According to r2SCAN meta-GGA, Mg$_2$CoZn$_2$Cu (C2/m) has a D$_{calc}$ of 5.806 g/cm3, an average distance from each atom to its closest neighbor of 2.575 Å, a cell length a of 8.522 Å, a unit cell dimension b of 4.958 Å, a unit cell dimension c of 5.078 Å and an angle between the a and c axes of the conventional cell of 126.4 degrees.
According to r2SCAN meta-GGA, BeCdSe$_2$ (Pmn2$_1$) has a D$_{calc}$ of 5.205 g/cm3, an average distance from each atom to its closest neighbor of 2.328 Å, a cell length a of 3.919 Å, a unit cell dimension b of 8.098 Å, a unit cell dimension c of 5.616 Å and a mean interatomic distance between cadmium and its 4 nearest neighbouring atoms of 2.630 Å.
At the r2SCAN meta-GGA level, Pb4SSe2Te (R3m) shows a D$_{calc}$ of 6.112 g/cm3, an average distance from each atom to its closest neighbor of 2.863 Å, a cell length a of 4.211 Å, a unit cell dimension c of 60.85 Å and an average nearest-neighbor distance at the 4-coordinate Pb site of 3.038 Å.
At the r2SCAN meta-GGA level, Cs2MgZnAg2Se4 (C222) shows a D$_{calc}$ of 4.928 g/cm3, an average distance from each atom to its closest neighbor of 2.748 Å, a cell length a of 6.254 Å, a unit cell dimension b of 14.52 Å, a unit cell dimension c of 6.583 Å and a mean interatomic distance between magnesium and its 4 nearest neighbouring atoms of 2.586 Å.
At the HSE06 hybrid DFT level, ordered Cd$_{0.25}$Hg$_{0.75}$S (P$\bar{4}$3m) shows a D$_{calc}$ of 6.765 g/cm3, an average distance from each atom to its closest neighbor of 2.555 Å, a cell length a of 5.913 Å and an average nearest-neighbor distance at the 4-coordinate Cd site of 2.550 Å.
At the r2SCAN meta-GGA level, Zr$_2$TiRh (P4/mmm) shows a D$_{calc}$ of 7.354 g/cm3, an average distance from each atom to its closest neighbor of 2.872 Å, a cell length a of 3.293 Å, a unit cell dimension c of 6.939 Å and an average nearest-neighbor distance at the 8-coordinate Ti site of 2.972 Å.
According to r2SCAN meta-GGA, PbZn$_4$Se$_3$Te$_2$ (R3m) has a D$_{calc}$ of 5.792 g/cm3, an average distance from each atom to its closest neighbor of 2.573 Å, a cell length a of 4.144 Å, a unit cell dimension c of 55.58 Å and an average nearest-neighbor distance at the 4-coordinate Pb site of 3.112 Å.
According to r2SCAN meta-GGA, ordered W$_{0.5}$Mo$_{1.5}$Ta (Cmm2) has a D$_{calc}$ of 14.06 g/cm3, an average distance from each atom to its closest neighbor of 2.724 Å, a cell length a of 3.186 Å, a unit cell dimension b of 4.578 Å, a unit cell dimension c of 13.50 Å and an average nearest-neighbor distance at the 14-coordinate W site of 2.950 Å.
According to r2SCAN meta-GGA, BaSrAgAuO$_4$ (P$\bar{1}$) has a D$_{calc}$ of 7.357 g/cm3, an average distance from each atom to its closest neighbor of 2.170 Å, a cell length a of 3.701 Å, a unit cell dimension b of 6.080 Å, a unit cell dimension c of 6.280 Å and a mean interatomic distance between strontium and its 6 nearest neighbouring atoms of 2.563 Å.
At the HSE06 hybrid DFT level, Ca$_2$HfZrO$_6$ (C2/m) shows a D$_{calc}$ of 5.898 g/cm3, an average distance from each atom to its closest neighbor of 2.133 Å, a cell length a of 10.40 Å, a unit cell dimension b of 3.161 Å, a unit cell dimension c of 7.636 Å and an angle between the a and c axes of the conventional cell of 90.08 degrees.
At the r2SCAN meta-GGA level, Ta$_2$CrIr (P4/mmm) shows a D$_{calc}$ of 16.39 g/cm3, an average distance from each atom to its closest neighbor of 2.687 Å, a cell length a of 3.136 Å, a unit cell dimension c of 6.242 Å and an average nearest-neighbor distance at the 8-coordinate Ir site of 2.763 Å.
At the GGA-PBEsol level, Pd$_3$MoSe$_5$ (R3) shows a D$_{calc}$ of 8.188 g/cm3, an average distance from each atom to its closest neighbor of 2.469 Å, a cell length a of 6.567 Å, a unit cell dimension c of 13.20 Å and an average nearest-neighbor distance at the 3-coordinate Mo site of 2.395 Å.
At the rVV10 level, TaTi$_2$S$_5$Se (P3m1) shows a D$_{calc}$ of 4.713 g/cm3, an average distance from each atom to its closest neighbor of 2.487 Å, a cell length a of 3.391 Å, a unit cell dimension c of 18.25 Å and an average nearest-neighbor distance at the 6-coordinate Ti site of 2.494 Å.
According to r2SCAN+D3(BJ), gamma-GaSe (R3m) has a D$_{calc}$ of 5.039 g/cm3, an average distance from each atom to its closest neighbor of 2.443 Å, a cell length a of 3.755 Å, a unit cell dimension c of 24.08 Å and a shortest interatomic distance involving Ga of 2.429 Å. In the lab, GaSe (R3m) shows a = 3.755, c = 23.91 Å (γ (3R)). In the lab, GaSe (phase not stated) shows a density of 5040 kg/m³, or 5.04 g/cm³.
According to r2SCAN meta-GGA, ZnSiO$_3$ (zinc metasilicate) (R3c) has a D$_{calc}$ of 5.612 g/cm3, an average distance from each atom to its closest neighbor of 1.817 Å, a cell length a of 4.845 Å, a unit cell dimension c of 12.36 Å and an average nearest-neighbor distance at the 6-coordinate Si site of 1.803 Å. Measurements on ZnSiO3 (ilmenite, R-3) find a density of 5.253 g/cm³ (X-ray density, powder X-ray diffraction).
According to r2SCAN meta-GGA, NbCu$_3$ (P6$_3$/mmc) has a D$_{calc}$ of 8.856 g/cm3, an average distance from each atom to its closest neighbor of 2.581 Å, a cell length a of 5.436 Å, a unit cell dimension c of 4.155 Å and an average nearest-neighbor distance at the 12-coordinate Cu site of 2.654 Å.